First-principles data

compound, space group, case, theory, remark, result
tetragonal AgCuPS4, I-4, -, OFR2, -, DOS near EF (about ±0.2 eV) 0.668 states/eV per atom
monoclinic Zr5Mo, C2/m, "biaxial ε∥ = +2.4%, (001) plane", LDA, -, DOS near EF (about ±0.2 eV) 1.418 states/eV per atom
trigonal AgInS2, P3m1, -, GGA-PBEsol, -, DOS near EF (about ±0.2 eV) 0.177 states/eV per atom
orthorhombic Ca2PtAu, Amm2, -, rev-vdW-DF2, -, DOS near EF (about ±0.2 eV) 0.361 states/eV per atom; mean carrier speed at the Fermi energy 6.213 10⁵ m/s
tetragonal Sc4NiIr3, I4/mmm, -, HLE17, -, DOS near EF (about ±0.2 eV) 0.491 states/eV per atom
tetragonal MoAu2Cu, P4/mmm, -, r²SCAN, -, DOS near EF (about ±0.2 eV) 0.630 states/eV per atom
rhombohedral BaMgCu2, R3m, -, SOGGA, -, DOS near EF (about ±0.2 eV) 0.554 states/eV per atom; mean carrier speed at the Fermi energy 4.757 10⁵ m/s; Drude plasma energy ħω_p averaged over directions 4.292 eV; intraband plasma energy for polarisation parallel to the basal plane 4.808 eV; free-carrier plasma energy in the c direction 3.003 eV; ρ0λ averaged over transport directions 17.00 10⁻¹⁶ Ω m²
hexagonal FeAl2Si, P6_3/mmc, -, HSE, -, DOS near EF (about ±0.2 eV) 0.229 states/eV per atom
cubic TiIrCoAl, F-43m, pressure: 12 GPa, GGA-PBEsol, "doubtful: the average over energy may be far from the value at the Fermi level itself, and can even change the other way", DOS near EF (about ±0.2 eV) 0.414 states/eV per atom; degree of spin polarisation around EF 56.47 %
monoclinic In3AlNAs3, Cm, -, LDA, -, DOS near EF (about ±0.2 eV) 0.109 states/eV per atom
CrB-type NbB, -, -, LDA, -, DOS near EF (about ±0.2 eV) 0.237 states/eV per atom; mean carrier speed at the Fermi energy 6.030 10⁵ m/s
HgSnSe2, P4/mmm, -, r²SCAN, -, DOS near EF (about ±0.2 eV) 0.229 states/eV per atom; mean carrier speed at the Fermi energy 8.614 10⁵ m/s